Simulation summary

We ran transition-state theory on rev-vdW-DF2//r²SCAN+rVV10 on the reaction Ru(tmm)(CO)3 → Ru(tmm)(CO)2* + CO* (Ru(tmm)(CO)3 = tricarbonyl(trimethylenemethane)ruthenium) at a full inhibitor layer of butylsilane (bound by SiH3(nBu) → SiC4H11* + ½ H2; 5.6 per nm²), less one molecule per cell, on bare TiN(100) (1.78 nm² cell, gas at 10 Pa) (remark: not checked against measurements; an unconfirmed saddle; with estimated vibrations) and found that its Arrhenius activation energy referenced to the adsorbed state at 250 °C is 1.88 eV, its log10 k_fwd (k_fwd in s⁻¹, adsorbed reactant) at 250 °C is -6.8, its log10(k_rev/s⁻¹) at 250 °C is 9.5 and its lg(r_f / s⁻¹) per site, reverse reaction excluded, T = 250 °C is -16.7.

When the reaction HfCl4 → HfCl3* + Cl* at a full inhibitor layer of (dimethylamino)dimethyl(3,3,3-trifluoropropyl)silane (bound by SiMe2(C2H4CF3)(NMe2) → SiC7H15NF3* + ½ H2; 1.9 per nm²), less one molecule per cell, on clean Ru(0001) (slab cell with a surface area of 1.57 nm²) is calculated with r²SCAN+rVV10 (remark: an unconfirmed saddle; the inhibitors move aside, over an unknown barrier), the transition-state Hf–Cl distance (reacting atoms) is 4.08 Å, the transition-state Hf–Ru distance (reacting atoms) is 2.51 Å and the transition-state Cl–Ru distance (reacting atoms) is 2.44 Å.

We ran transition-state theory on rev-vdW-DF2//r²SCAN+rVV10 on the reaction Hf(NMe2)4 → Hf(NMe2)3* + NMe2* (Hf(NMe2)4 = tetrakis(dimethylamido)hafnium) at a full inhibitor layer of chlorotrimethylsilane (bound by SiMe3Cl → SiC3H9* + Cl*; 2.0 per nm²) on clean W(110) (in-plane cell area 1.48 nm², pressure of the gas 10 Pa) (remark: not checked against measurements; a product has no bond to the surface, and might desorb; from a constrained structure, not a true saddle; the inhibitors move aside, over an unknown barrier; the product can fall back, so it assumes a further step that takes 1 s; the top may be a constrained point on the way into the layer; with estimated vibrations) and found that its log10(r_net / s⁻¹) per site at 150 °C, competing reactions neglected is -9.4.

When tris(cyclopentadienyl)lanthanum adsorbed on a full inhibitor layer of (dimethylamino)trimethylsilane (bound by SiMe3(NMe2) + H* → SiC3H9* + C2H7N; 2.5 per nm²), less one molecule per cell, on amorphous HfO2 with 6.7 OH/nm² (in-plane cell area 1.19 nm², pressure of the gas 10 Pa) is calculated with transition-state theory on ωB97M-V//r²SCAN+rVV10 (remark: not checked against measurements; one patch of a glass that a learned potential made; with estimated vibrations), the log10 θ_eq of the intact molecule at 250 °C, neglecting reactions is -1.4.

When the reaction [C4H9S]* + Si(NCO)4 → NCO* + [C4H9S]Si(NCO)3 at a full inhibitor layer of butanethiol (bound by BuSH → C4H9S* + ½ H2; 6.1 per nm²) on clean Cu(111) (in-plane cell area 1.48 nm², pressure of the gas 10 Pa) is calculated with transition-state theory on rev-vdW-DF2//r²SCAN+rVV10 (remark: not checked against measurements; a surface atom is drawn up, over an unknown barrier; an inhibitor lifts off the surface, over an unknown barrier; from a constrained structure, not a true saddle; with estimated vibrations), the Arrhenius activation energy referenced to the adsorbed state at 250 °C is 4.20 eV, the log10 k_fwd (k_fwd in s⁻¹, adsorbed reactant) at 250 °C is -28.7 and the log10 of the probability of reaction per gas-surface collision at 250 °C is -44.0.

We ran r²SCAN+rVV10 on the reaction Co(CO)3(NO) → Co(CO)2(NO)* + CO at a full inhibitor layer of (dimethylamino)trimethylsilane (bound by SiMe3(NMe2) + H* → SiC3H9* + C2H7N; 2.8 per nm²), less one molecule per cell, on amorphous SiO2 with 4.1 OH/nm² (slab cell with a surface area of 1.45 nm²) (remark: not checked against measurements; one patch of a glass that a learned potential made; the slab has a lower form) and found that its adsorbed-product state energy with respect to the isolated reactants is 0.91 eV and its ΔE_r for non-interacting reactants going to non-interacting products is 1.02 eV.